When a Cl atom (bonded to 3 Mo of the surface) of reacted MoOCl4 (split into Cl3MoO (on Mo and O) and Cl (on Mo)) on Mo(110) with half a monolayer of O adsorbed at three-fold hollows in a (2×1) pattern (adsorbed at a surface density of 0.89 × 10¹⁴ per cm²) is calculated with PBEsol ΔSCF on r²SCAN+rVV10 geometries (remark: its lab check passed, but had no case like this; other products may be lower), the core-level Cl 2p3/2 binding energy (from the Fermi level, calibrated to one measured line) is 199.01 eV.
When a Ga atom (bonded to 3 C, and to O of the surface) of intact adsorbed GaMe3 on hydroxyl-covered monoclinic HfO2(-111) with OH densities of 2.3 nm⁻² (terminal) and 2.3 nm⁻² (bridging) (adsorbed at a surface density of 0.76 × 10¹⁴ per cm²) is calculated with r²SCAN ΔSCF on r²SCAN+rVV10 geometries (remark: not checked against measurements), the core-level Ga 2p3/2 binding-energy shift (relative to Ga bonded to 3 C in gaseous GaMe3) is -1.88 eV, the initial-state part of the Ga 2p3/2 shift (relative to Ga bonded to 3 C in gaseous GaMe3) is -0.69 eV and the final-state (screening) part of the Ga 2p3/2 shift (relative to Ga bonded to 3 C in gaseous GaMe3) is -1.19 eV.